First-principles data

formula  symmetry  theory  formation energy [eV atom⁻¹]
C16H32CoN2O16P4  P-1, No. 2  r²SCAN+rVV10  -0.81
Li2ThSb2  P-3m1, No. 164  r²SCAN+rVV10  -0.90